r²SCAN with half a core hole gives an O atom (neighbours Ga at 1.87 Å (which has 4 O), Zn at 1.93 Å (4 O), In at 2.08 Å (5 O); 2.76 Å from the defect) at an O vacancy (charge +2; the missing O was bonded to 2 In and 1 Zn; nearest metals Zn at 2.0 Å, In at 2.1 Å, In at 2.3 Å, Zn at 2.7 Å and Zn at 3.1 Å) in amorphous-phase InGaZnO₄ (smeared by 1 eV, energy axis anchored to the peak position measured for ZnO) (remark: not checked against measurements; a learned potential made the glass) an O K-edge absorption cross section at the 1st of 2 peaks of 1.24 Mb and an O K-edge XAS intensity at the top of peak 2 of 2 (as a cross section) of 0.58 Mb.